Simulation summary

1. reaction MoO2I2(g) + 3/2 Si2H6(g) → Mo(s) + SiI2(g) + 2 SiO(g) + 9/2 H2(g): ωB97M(2) with measured sublimation enthalpies (remark: the same calculation in ωB97M-V missed its lab check) reaction enthalpy ΔH at T = 298 K 2.30 eV
2. reaction Rh(acac)3(g) + 57/2 O3(g) → Rh(s) + 9 CO2(g) + 6 CO(g) + 57/2 O2(g) + 21/2 H2O(g), acac: acetylacetonate: ωB97M(2) with measured sublimation enthalpies (remark: the same calculation in ωB97M-V missed its lab check) reaction enthalpy ΔH at T = 298 K -110.07 eV
3. the reaction Ru(acac)3(g) + 24 N2O(g) → Ru(s) + 15 CO2(g) + 21/2 H2(g) + 24 N2(g), acac: acetylacetonate: ωB97M-V with measured sublimation enthalpies (remark: this method missed its lab check) reaction enthalpy ΔH at T = 298 K -70.97 eV